crystal  system  method  remark  thermochemical threshold energy at 0 K [eV]
gas-phase DEA pathway from HfCl3(NCO) to the fragment anion NCO⁻ and its neutral counterpart HfCl3  -  CCSD(T)//ωB97X-D3(BJ)  not checked against measurements  1.87
gas-phase dissociative ionization e⁻ + Cu(hfac)2 → Cu(hfac)⁺ + hfac + 2 e⁻  hfac: hexafluoroacetylacetonato  B2GP-PLYP-D3(BJ)//ωB97X-D3(BJ)  not checked against measurements  12.44
gas-phase dissociative ionization e⁻ + Zr(NMe2)3(O2CH) → Zr(NMe2)2(O2CH) + NMe2⁺ (rearranged) + 2 e⁻  -  ωB97M-V//ωB97X-D3(BJ)  not checked against measurements  9.53
gas-phase dissociative ionization e⁻ + WO2(NEt2)2 → WO2(NEt2)⁺ (rearranged) + NEt2 + 2 e⁻  -  r²SCAN-D4//ωB97X-D3(BJ)  not checked against measurements  11.49
gas-phase dissociative electron attachment e⁻ + MnCp(C2Me2)(CO) → MnCp(C2Me2)⁻ + CO  C2Me2: 2-butyne  PBE0-D3(BJ)//ωB97X-D3(BJ)  not checked against measurements; a ground state's spin is unsure  0.52
gas-phase ion-pair formation e⁻ + Ta(NMe2)2 → Ta(NMe2)⁻ + NMe2⁺ (rearranged) + e⁻  -  CCSD(T)//ωB97X-D3(BJ)  not checked against measurements  9.49
gas-phase dissociative electron attachment e⁻ + Hf(SiH3)(NMe2)3 → Hf(NMe2)3 + SiH3⁻  -  ωB97M-V//ωB97X-D3(BJ)  not checked against measurements  1.75
gas-phase ion-pair formation e⁻ + ScCp2H → ScCpH⁺ + Cp⁻ + e⁻  -  ωB97M-V//ωB97X-D3(BJ)  not checked against measurements  8.48
gas-phase dissociative ionization e⁻ + BMe3(thf) → BMe3⁺ + THF + 2 e⁻  thf: tetrahydrofuran  CCSD(T)//ωB97X-D3(BJ)  not checked against measurements  10.31
gas-phase dissociative electron attachment e⁻ + SeH(NEt2) → SeH + NEt2⁻  -  r²SCAN-D4//ωB97X-D3(BJ)  not checked against measurements  1.19
gas-phase dissociative ionization e⁻ + TiCl2(OMe)2 → TiCl(OMe)2 + Cl⁺ + 2 e⁻  -  CCSD(T)//ωB97X-D3(BJ)  not checked against measurements; some of this molecule's thresholds have a large triples correction  17.13
the gas-phase dissociative electron attachment e⁻ + MnCp(C2H4)(CO)2 → Mn(C2H4)(CO)2 + Cp⁻  -  PBE0-D3(BJ)//ωB97X-D3(BJ)  not checked against measurements; the double hybrid and the other functionals disagree  1.63